DFT results

When B<sub>4</sub>Co<sub>2</sub>La<sub>2</sub>Rh<sub>3</sub> (No. 69) is calculated with DFT-r2SCAN, the absolute value of the nuclear quadrupole coupling constant of cobalt is 22.0 MHz, the highest zero-field quadrupole resonance frequency of the Co nuclei is 4.64 MHz, the electric field gradient V<sub>zz</sub> at B is 0.52 ×10²¹ V/m², the electric field gradient asymmetry η at the boron nucleus is 0.18, the absolute value of the nuclear quadrupole coupling constant of boron is 0.507 MHz and the highest zero-field quadrupole resonance frequency of the B nuclei is 0.255 MHz.
When CuCoGaF6 (P-31c) is calculated with r2SCAN+U, the absolute value of the nuclear quadrupole coupling constant of cobalt is 96.9 MHz, the highest zero-field quadrupole resonance frequency of the Co nuclei is 20.8 MHz, the electric field gradient V<sub>zz</sub> at Ga is 1.98 ×10²¹ V/m², the electric field gradient asymmetry η at the gallium nucleus is 0.00, the absolute value of the nuclear quadrupole coupling constant of gallium is 8.20 MHz and the highest zero-field quadrupole resonance frequency of the Ga nuclei is 4.10 MHz.
When BrF<sub>3</sub>Ru (No. 65) is calculated with r2SCAN+rVV10, the absolute value of the nuclear quadrupole coupling constant of bromine is 284 MHz and the highest zero-field quadrupole resonance frequency of the Br nuclei is 145 MHz.
We ran DFT-r2SCAN on AlCaLiSi<sub>2</sub> (No. 119) and found that its absolute value of the nuclear quadrupole coupling constant of calcium is 1.10 MHz, its highest zero-field quadrupole resonance frequency of the Ca nuclei is 0.236 MHz, its electric field gradient V<sub>zz</sub> at Al is -0.41 ×10²¹ V/m², its electric field gradient asymmetry η at the aluminum nucleus is 0.00, its absolute value of the nuclear quadrupole coupling constant of aluminum is 1.44 MHz and its highest zero-field quadrupole resonance frequency of the Al nuclei is 0.433 MHz.
When Ga<sub>2</sub>GeSe (No. 122) is calculated with DFT-r2SCAN, the absolute value of the nuclear quadrupole coupling constant of germanium is 2.77 MHz, the highest zero-field quadrupole resonance frequency of the Ge nuclei is 0.462 MHz, the electric field gradient V<sub>zz</sub> at Se is 0.78 ×10²¹ V/m² and the electric field gradient asymmetry η at the selenium nucleus is 0.00.
We ran DFT-r2SCAN on NbO<sub>8</sub>RuSr<sub>4</sub> (No. 65) and found that its absolute value of the nuclear quadrupole coupling constant of niobium is 26.4 MHz and its highest zero-field quadrupole resonance frequency of the Nb nuclei is 4.39 MHz.
We ran DFT-r2SCAN on BeKP (No. 62) and found that its absolute value of the nuclear quadrupole coupling constant of beryllium is 1.15 MHz, its highest zero-field quadrupole resonance frequency of the Be nuclei is 0.577 MHz, its electric field gradient V<sub>zz</sub> at P is 2.17 ×10²¹ V/m² and its electric field gradient asymmetry η at the phosphorus nucleus is 0.18.
When CoGeNp (No. 2) is calculated with DFT-r2SCAN, the absolute value of the nuclear quadrupole coupling constant of germanium is 8.52 MHz and the highest zero-field quadrupole resonance frequency of the Ge nuclei is 1.42 MHz.
We ran r2SCAN+rVV10 on C<sub>10</sub>H<sub>18</sub>N<sub>2</sub>S<sub>2</sub> (No. 15) and found that its absolute value of the nuclear quadrupole coupling constant of sulfur is 33.9 MHz and its highest zero-field quadrupole resonance frequency of the S nuclei is 19.0 MHz.
When Ga<sub>3</sub>La<sub>2</sub>Pd<sub>4</sub>Sc (No. 115) is calculated with DFT-r2SCAN, the absolute value of the nuclear quadrupole coupling constant of scandium is 16.6 MHz and the highest zero-field quadrupole resonance frequency of the Sc nuclei is 3.56 MHz.
We ran r2SCAN+rVV10 on SbNSe (P21/c) and found that its absolute value of the nuclear quadrupole coupling constant of nitrogen is 5.61 MHz, its highest zero-field quadrupole resonance frequency of the N nuclei is 4.23 MHz, its electric field gradient V<sub>zz</sub> at Se is -32.5 ×10²¹ V/m² and its electric field gradient asymmetry η at the selenium nucleus is 0.62.
We ran DFT-r2SCAN on MoRuV<sub>2</sub> (No. 123) and found that its absolute value of the nuclear quadrupole coupling constant of molybdenum is 2.75 MHz, its highest zero-field quadrupole resonance frequency of the Mo nuclei is 0.825 MHz, its electric field gradient V<sub>zz</sub> at Ru is 6.28 ×10²¹ V/m², its electric field gradient asymmetry η at the ruthenium nucleus is 0.00, its absolute value of the nuclear quadrupole coupling constant of ruthenium is 69.8 MHz and its highest zero-field quadrupole resonance frequency of the Ru nuclei is 20.9 MHz.